| crystal | symmetry | system | method | WF [eV] |
|---|---|---|---|---|
| Ni2SiP5 | C2/m | (001)-oriented surface, NSP calculation | r2SCAN meta-GGA | 5.29 |
| Fe3Ga2 | C2/m | (100)-oriented surface | r2SCAN meta-GGA | 4.39 |
| Mg5Ag9 | Pmma | (001)-oriented surface | r2SCAN meta-GGA | 4.18 |
| Cu3AsSe4 | I-42m | (102) surface | r2SCAN meta-GGA | 5.37 |
| Nb3ReOs | R-3m | (10-10)-oriented surface | r2SCAN meta-GGA | 3.93 |
| ThRuGaH2 | P63/mmc | (0001)-oriented surface | r2SCAN meta-GGA | 2.38 |
| L12 FePt3 | Pm-3m | (111)-oriented surface | r2SCAN meta-GGA | 5.31 |
| Sc2AgGa | Fm-3m | (331)-oriented surface | r2SCAN meta-GGA | 3.57 |